Simulation summary

non-crystalline HfO₂ with an areal fluorine density of 6.7 atoms nm⁻², reaction Ru(tmm)(CO)3 → Ru(tmm)(CO)2* + CO (Ru(tmm)(CO)3 = tricarbonyl(trimethylenemethane)ruthenium) at a full inhibitor layer of aniline (bound by aniline → aniline*; 3.3 per nm²), less one molecule per cell,, 1.19 nm² cell by r2SCAN+rVV10 (remark: one patch of a glass that a learned potential made; the slab has a lower form) → interatomic distance between the reacting ruthenium and fluorine atoms at the transition state 2.83 Å, interatomic distance between the reacting ruthenium and carbon atoms at the transition state 2.85 Å